P impurity at the Σ7 (321)[-111] symmetric tilt grain boundary of face-centered cubic Ir, Ir substitutional site, 0.8 Å off the boundary plane, 1 solute/0.83 nm² by r2SCAN (remark: this method missed its lab check; the solute relaxes over 1 Å off that site) → dopant or impurity segregation energy, bulk Ir substitutional site as zero (negative if trapped) -1.49 eV